r2SCAN+rVV10 on rev-vdW-DF2 geometries gives an ordered monolayer of the alcohol C10H5F17O (R-OH → RO* + H*, R = 1H,1H,2H,2H-perfluorodecyl, H* on a surface anion) on pristine (111) face of Cu2O (surface density 1.61 molecules per nm², 1 in each cell) (remark: this kind of calculation missed its lab check; such changes were mostly too negative; a non-stoichiometric surface may be more stable; protons moved, so the layer isn't quite the equation's product; includes a rearrangement of the surface; the reference surface relaxed to a lower form) a change in work function after coating, taken as the vacuum-level step with band bending neglected of -1.05 eV. rev-vdW-DF2 predicts that an ordered monolayer of the carboxylic acid C9H18O2 (R-COOH → RCOO* + H*, R = octyl, H* on a surface anion) on bare m-HfO2(-111) surface (surface density 4.58 molecules per nm², 2 in each cell) (remark: this kind of calculation missed its lab check; such changes were mostly too negative) has a change in work function after coating, taken as the vacuum-level step with band bending neglected of -1.55 eV. rev-vdW-DF2 predicts that an ordered monolayer of the amine C4H11N (R-NH2 → RNH2*, R = butyl) on bare monoclinic WO3(001) (3.69 molecules per nm², 2 per cell) (remark: this kind of calculation missed its lab check; such changes were mostly too negative) has a change in work function after coating, taken as the vacuum-level step with band bending neglected of -2.13 eV. rev-vdW-DF2 gives an ordered monolayer of the amine C4H11N (R-NH2 → RNH2*, R = butyl) on bare α-Al2O3(0001) (2.56 molecules per nm², 1 per cell) (remark: this kind of calculation missed its lab check; such changes were mostly too negative) a change in work function after coating, taken as the vacuum-level step with band bending neglected of -1.51 eV. r2SCAN+rVV10 on rev-vdW-DF2 geometries gives an ordered monolayer of the thiol C10H5F17S (R-SH → RS* + ½ H2, R = 1H,1H,2H,2H-perfluorodecyl) on bare W(110) surface (surface density 2.83 molecules per nm², 1 in each cell) (remark: this kind of calculation missed its lab check; such changes were mostly too negative) a coating-induced work function change of -0.23 eV. rev-vdW-DF2 predicts that an ordered monolayer of the carboxylic acid C7H5F9O2 (R-COOH → RCOO* + ½ H2, R = 1H,1H,2H,2H-perfluorohexyl) on bare Cu(111) (3.64 molecules per nm², 2 per cell) (remark: this kind of calculation missed its lab check; such changes were mostly too negative) has a coating-induced work function change of 1.06 eV. r2SCAN+rVV10 on rev-vdW-DF2 geometries predicts that an ordered monolayer of the thiol C11H25NS (R-SH → RS* + ½ H2, R = 11-aminoundecyl) on bare Ru(0001) surface (surface density 3.97 molecules per nm², 1 in each cell) (remark: this kind of calculation missed its lab check; such changes were mostly too negative) has a coating-induced work function change of -3.17 eV. BEEF-vdW on rev-vdW-DF2 geometries gives an ordered monolayer of the silanetriol C4H12O3Si (O-H* + R-Si(OH)3 → O-Si(OH)2R* + H2O, R = butyl) on β-Si3N4(0001) with 6.0 OH and 6.0 NH per nm² (4 molecules per nm², 2 per cell) (remark: this kind of calculation missed its lab check; such changes were mostly too negative; the silanes aren't cross-linked) a change in work function after coating, taken as the vacuum-level step with band bending neglected of -1.62 eV. r2SCAN+rVV10 on rev-vdW-DF2 geometries gives an ordered monolayer of the silanetriol C11H27NO3Si (O-H* + R-Si(OH)3 → O-Si(OH)2R* + H2O, R = 11-aminoundecyl) on (101) face of α-cristobalite (SiO2) bearing 4.9 single silanol groups per square nanometre (surface density 4.9 molecules per nm², 2 in each cell) (remark: this kind of calculation missed its lab check; such changes were mostly too negative; the silanes aren't cross-linked) a change in work function after coating, taken as the vacuum-level step with band bending neglected of -0.52 eV. BEEF-vdW on rev-vdW-DF2 geometries gives an ordered monolayer of the alkene C12H7F17 (Ge-H* + R-CH=CH2 → Ge-CH2CH2R*, R = 1H,1H,2H,2H-perfluorodecyl) on (2×1) phase of H on Ge(100) with all dimers doubly occupied (one H per dimer atom) (surface density 3.13 molecules per nm², 2 in each cell) (remark: this kind of calculation missed its lab check; such changes were mostly too negative) a change in work function after coating, taken as the vacuum-level step with band bending neglected of 0.49 eV. BEEF-vdW on rev-vdW-DF2 geometries predicts that an ordered monolayer of the phosphonic acid C8H19O3P (R-PO(OH)2 → RPO3H* + ½ H2, R = octyl) on bare Co(0001) surface (surface density 4.76 molecules per nm², 1 in each cell) (remark: this kind of calculation missed its lab check; such changes were mostly too negative) has a coating-induced work function change of -1.51 eV. optB88-vdW on rev-vdW-DF2 geometries gives an ordered monolayer of the thiol C4H10S (R-SH → RS* + H*, R = butyl, H* on a surface anion) on bare rutile SnO2(110) (4.66 molecules per nm², 2 per cell) (remark: this kind of calculation missed its lab check; sensitive to the slab's thickness; such changes were mostly too negative; the slab's gap closes, so charge may pass between its sides) a change in work function after coating, taken as the vacuum-level step with band bending neglected of -2.53 eV.